Calculated properties

With transition-state theory on RPBE, we obtain for an individual Ta atom on the (100) surface of Fe (remark: the same calculation in r2SCAN+rVV10 missed its lab check on barriers) a jump rate per path along the easiest diffusion direction at 25 °C of 5100 s⁻¹, a jump rate per path along the easiest diffusion direction at 100 °C of 260000 s⁻¹, a jump rate per path along the easiest diffusion direction at 250 °C of 2.2e+07 s⁻¹ and a jump rate per path along the easiest diffusion direction at 400 °C of 2.6e+08 s⁻¹.
Calculations on Au_1 on clean ZrN(100) with transition-state theory on RPBE with r2SCAN+rVV10's prefactor (remark: the same calculation in r2SCAN+rVV10 missed its lab check on barriers; the program warned about an electronic state; only a scale, as the barrier is under 3 kT) yield a jump rate per path along the easiest diffusion direction at 25 °C of 2.6e+11 s⁻¹, a jump rate per path along the easiest diffusion direction at 100 °C of 3.6e+11 s⁻¹, a jump rate per path along the easiest diffusion direction at 250 °C of 5.3e+11 s⁻¹ and a jump rate per path along the easiest diffusion direction at 400 °C of 6.5e+11 s⁻¹.
With transition-state theory on r2SCAN+rVV10, we obtain for one W atom adsorbed on Ta(110) containing 25 at.% W in the topmost layer (remark: not checked against measurements; the added element's arrangement is assumed) a jump rate per path along the easiest diffusion direction at 25 °C of 3.9e-13 s⁻¹, a jump rate per path along the easiest diffusion direction at 100 °C of 3.8e-08 s⁻¹, a jump rate per path along the easiest diffusion direction at 250 °C of 0.018 s⁻¹ and a jump rate per path along the easiest diffusion direction at 400 °C of 25 s⁻¹.
Calculations on a single Ga adatom on W(110) with transition-state theory on PBEsol with r2SCAN+rVV10's prefactor (remark: the same calculation in r2SCAN+rVV10 missed its lab check on barriers) yield a jump rate per path along the easiest diffusion direction at 25 °C of 24000 s⁻¹, a jump rate per path along the easiest diffusion direction at 100 °C of 1e+06 s⁻¹, a jump rate per path along the easiest diffusion direction at 250 °C of 7.4e+07 s⁻¹ and a jump rate per path along the easiest diffusion direction at 400 °C of 7.9e+08 s⁻¹.
Calculations on an individual N atom on the (10-10) surface of Ru with transition-state theory on RPBE with PBEsol's prefactor (remark: the same calculation in r2SCAN+rVV10 missed its lab check on barriers; the slab's magnetism may be an artefact) yield a jump rate per path along the easiest diffusion direction at 25 °C of 380 s⁻¹, a jump rate per path along the easiest diffusion direction at 100 °C of 47000 s⁻¹, a jump rate per path along the easiest diffusion direction at 250 °C of 1.2e+07 s⁻¹ and a jump rate per path along the easiest diffusion direction at 400 °C of 2.5e+08 s⁻¹.
Calculations on a single Rh atom adsorbed on a pseudomorphic Co single layer on Rh(111) with transition-state theory on r2SCAN+rVV10 with PBEsol's prefactor (remark: not checked against measurements; it's partly embedded in the top layer; the added element's arrangement is assumed) yield a jump rate per path along the easiest diffusion direction at 25 °C of 4.1e+09 s⁻¹, a jump rate per path along the easiest diffusion direction at 100 °C of 1.6e+10 s⁻¹, a jump rate per path along the easiest diffusion direction at 250 °C of 7.6e+10 s⁻¹ and a jump rate per path along the easiest diffusion direction at 400 °C of 1.8e+11 s⁻¹.
Calculations on an adsorbed Au monomer on compressively strained Ir(111) (3%, biaxial) with transition-state theory on RPBE with r2SCAN+rVV10's prefactor (remark: not checked against measurements; only a scale, as the barrier is under 3 kT) yield a jump rate per path along the easiest diffusion direction at 250 °C of 8.9e+10 s⁻¹ and a jump rate per path along the easiest diffusion direction at 400 °C of 1.6e+11 s⁻¹.
With transition-state theory on RPBE with PBEsol's prefactor, we obtain for an individual P atom on the (0001) surface of Ti (remark: the same calculation in r2SCAN+rVV10 missed its lab check on barriers; only a scale, as the barrier is under 3 kT) a jump rate per path along the easiest diffusion direction at 250 °C of 6.1e+11 s⁻¹ and a jump rate per path along the easiest diffusion direction at 400 °C of 1.1e+12 s⁻¹.
With transition-state theory on rev-vdW-DF2 with r2SCAN+rVV10's prefactor, we obtain for a single Cu adatom on monolayer WS2 under 1.5% of biaxial tension (remark: the same calculation in r2SCAN+rVV10 missed its lab check on barriers) a jump rate per path along the easiest diffusion direction at 25 °C of 6e+09 s⁻¹, a jump rate per path along the easiest diffusion direction at 100 °C of 2.3e+10 s⁻¹ and a jump rate per path along the easiest diffusion direction at 250 °C of 1e+11 s⁻¹.
Calculations on Zr_1 on clean RuAl(110) with transition-state theory on r2SCAN+rVV10 with rev-vdW-DF2's prefactor (remark: this method missed its lab check on barriers; the program warned about an electronic state; the slab's magnetism may be an artefact) yield a jump rate per path along the easiest diffusion direction at 25 °C of 2.2e-07 s⁻¹, a jump rate per path along the easiest diffusion direction at 100 °C of 0.0019 s⁻¹, a jump rate per path along the easiest diffusion direction at 250 °C of 58 s⁻¹ and a jump rate per path along the easiest diffusion direction at 400 °C of 18000 s⁻¹.
Calculations on Mo₁ on 1.5% biaxially strained (tensile) monolayer WSe2 with transition-state theory on PBEsol with r2SCAN+rVV10's prefactor (remark: the same calculation in r2SCAN+rVV10 missed its lab check on barriers; a closer site of lower spin may have been missed) yield a jump rate per path along the easiest diffusion direction at 25 °C of 2.8e+08 s⁻¹, a jump rate per path along the easiest diffusion direction at 100 °C of 1.6e+09 s⁻¹, a jump rate per path along the easiest diffusion direction at 250 °C of 1.2e+10 s⁻¹ and a jump rate per path along the easiest diffusion direction at 400 °C of 3.5e+10 s⁻¹.
Calculations on a single Ga atom adsorbed on graphene with transition-state theory on PBEsol with r2SCAN+rVV10's prefactor (remark: the same calculation in r2SCAN+rVV10 missed its lab check on barriers) yield a jump rate per path along the easiest diffusion direction at 25 °C of 7.5e+09 s⁻¹, a jump rate per path along the easiest diffusion direction at 100 °C of 2.2e+10 s⁻¹ and a jump rate per path along the easiest diffusion direction at 250 °C of 7.5e+10 s⁻¹.
With transition-state theory on r2SCAN+rVV10, we obtain for an individual Bi atom on the (100) surface of Cu (remark: this method missed its lab check on barriers) a jump rate per path along the easiest diffusion direction at 25 °C of 800 s⁻¹, a jump rate per path along the easiest diffusion direction at 100 °C of 60000 s⁻¹, a jump rate per path along the easiest diffusion direction at 250 °C of 8.2e+06 s⁻¹ and a jump rate per path along the easiest diffusion direction at 400 °C of 1.3e+08 s⁻¹.
Calculations on In_1 on clean GaN(10-10) with transition-state theory on r2SCAN+rVV10 (remark: this method missed its lab check on barriers; the search for paths was incomplete; a saddle lies slightly off the traced path; a lower route may have been missed; the prefactor is assumed, and may be tenfold off) yield a jump rate per path along the easiest diffusion direction at 25 °C of 2.4e+07 s⁻¹, a jump rate per path along the easiest diffusion direction at 100 °C of 3.7e+08 s⁻¹, a jump rate per path along the easiest diffusion direction at 250 °C of 9e+09 s⁻¹ and a jump rate per path along the easiest diffusion direction at 400 °C of 5.6e+10 s⁻¹.
Calculations on an isolated F atom adsorbed on the bare (10-10) facet of wurtzite ZnO with transition-state theory on PBEsol with r2SCAN+rVV10's prefactor (remark: the same calculation in r2SCAN+rVV10 missed its lab check on barriers) yield a jump rate per path along the easiest diffusion direction at 25 °C of 3.7e+07 s⁻¹, a jump rate per path along the easiest diffusion direction at 100 °C of 4.5e+08 s⁻¹, a jump rate per path along the easiest diffusion direction at 250 °C of 7.5e+09 s⁻¹ and a jump rate per path along the easiest diffusion direction at 400 °C of 3.6e+10 s⁻¹.
Calculations on an individual Fe atom on the (100) surface of Pd with transition-state theory on r2SCAN+rVV10 with PBEsol's prefactor (remark: this method missed its lab check on barriers; the slab's magnetism may be an artefact) yield a jump rate per path along the easiest diffusion direction at 25 °C of 1.3e-07 s⁻¹, a jump rate per path along the easiest diffusion direction at 100 °C of 0.0010 s⁻¹, a jump rate per path along the easiest diffusion direction at 250 °C of 31 s⁻¹ and a jump rate per path along the easiest diffusion direction at 400 °C of 9200 s⁻¹.
With transition-state theory on PBEsol, we obtain for an individual yttrium adatom on the surface of monolayer 1T-SnS2 (remark: the same calculation in r2SCAN+rVV10 missed its lab check on barriers; the prefactor is assumed, and may be tenfold off) a jump rate per path along the easiest diffusion direction at 25 °C of 2.1e-05 s⁻¹, a jump rate per path along the easiest diffusion direction at 100 °C of 0.087 s⁻¹, a jump rate per path along the easiest diffusion direction at 250 °C of 1200 s⁻¹ and a jump rate per path along the easiest diffusion direction at 400 °C of 260000 s⁻¹.
Calculations on an individual lead adatom on the surface of monolayer 1T-ZrS2 with transition-state theory on rev-vdW-DF2 with r2SCAN+rVV10's prefactor (remark: the same calculation in r2SCAN+rVV10 missed its lab check on barriers) yield a jump rate per path along the easiest diffusion direction at 25 °C of 630000 s⁻¹, a jump rate per path along the easiest diffusion direction at 100 °C of 1.2e+07 s⁻¹, a jump rate per path along the easiest diffusion direction at 250 °C of 3.7e+08 s⁻¹ and a jump rate per path along the easiest diffusion direction at 400 °C of 2.4e+09 s⁻¹.
With transition-state theory on PBEsol with r2SCAN+rVV10's prefactor, we obtain for a single Co atom adsorbed on the Ag(111) surface at a biaxial tensile strain of 1.5% (remark: not checked against measurements; only a scale, as the barrier is under 3 kT) a jump rate per path along the easiest diffusion direction at 25 °C of 1.4e+11 s⁻¹, a jump rate per path along the easiest diffusion direction at 100 °C of 2.4e+11 s⁻¹, a jump rate per path along the easiest diffusion direction at 250 °C of 4.4e+11 s⁻¹ and a jump rate per path along the easiest diffusion direction at 400 °C of 6.3e+11 s⁻¹.
With transition-state theory on RPBE with r2SCAN+rVV10's prefactor, we obtain for an individual Ti atom on the (110) surface of Nb (remark: the same calculation in r2SCAN+rVV10 missed its lab check on barriers; functionals disagree on its spin) a jump rate per path along the easiest diffusion direction at 25 °C of 2.6e+09 s⁻¹, a jump rate per path along the easiest diffusion direction at 100 °C of 9.7e+09 s⁻¹ and a jump rate per path along the easiest diffusion direction at 250 °C of 4.4e+10 s⁻¹.
Calculations on a single Ag adatom on Al(111) under 1.5% of biaxial compression with transition-state theory on PBEsol with r2SCAN+rVV10's prefactor (remark: not checked against measurements; only a scale, as the barrier is under 3 kT) yield a jump rate per path along the easiest diffusion direction at 25 °C of 1.3e+11 s⁻¹, a jump rate per path along the easiest diffusion direction at 100 °C of 2.1e+11 s⁻¹, a jump rate per path along the easiest diffusion direction at 250 °C of 3.6e+11 s⁻¹ and a jump rate per path along the easiest diffusion direction at 400 °C of 4.8e+11 s⁻¹.
With transition-state theory on HSE06//r2SCAN+rVV10 with r2SCAN+rVV10's prefactor, we obtain for Al₁/h-BN monolayer (single adatom) (remark: the same calculation in r2SCAN+rVV10 missed its lab check on barriers; only a scale, as the barrier is under 3 kT) a jump rate per path along the easiest diffusion direction at 25 °C of 5.8e+11 s⁻¹, a jump rate per path along the easiest diffusion direction at 100 °C of 6.7e+11 s⁻¹, a jump rate per path along the easiest diffusion direction at 250 °C of 8.1e+11 s⁻¹ and a jump rate per path along the easiest diffusion direction at 400 °C of 8.9e+11 s⁻¹.
With transition-state theory on rev-vdW-DF2 with r2SCAN+rVV10's prefactor, we obtain for Mn₁ on 3% biaxially strained (tensile) monolayer MoS2 (remark: the same calculation in r2SCAN+rVV10 missed its lab check on barriers; assumes that the spin changes freely along the path; functionals disagree on its spin) a jump rate per path along the easiest diffusion direction at 25 °C of 220 s⁻¹, a jump rate per path along the easiest diffusion direction at 100 °C of 24000 s⁻¹, a jump rate per path along the easiest diffusion direction at 250 °C of 4.9e+06 s⁻¹ and a jump rate per path along the easiest diffusion direction at 400 °C of 9.5e+07 s⁻¹.
Calculations on an individual Ag atom on the (100) surface of Pt with transition-state theory on r2SCAN+rVV10 (remark: this method missed its lab check on barriers) yield a jump rate per path along the easiest diffusion direction at 25 °C of 980 s⁻¹, a jump rate per path along the easiest diffusion direction at 100 °C of 76000 s⁻¹, a jump rate per path along the easiest diffusion direction at 250 °C of 1.1e+07 s⁻¹ and a jump rate per path along the easiest diffusion direction at 400 °C of 1.7e+08 s⁻¹.